Calculated properties

With DFT-PBEsol, we obtain for Pb6SnS7 (R-3) (-2% uniaxial strain along [11-20]) a unit cell dimension c of 10.28 angstrom, a density of 7.454 g/cm3, an average nearest-neighbor distance of 2.908 angstrom, a shortest center-to-vertex distance in the S coordination polyhedron of 2.880 angstrom, a maximum distance from S to its first-shell neighbors of 2.974 angstrom and a strain averaged over the two transverse directions of 0.703 %.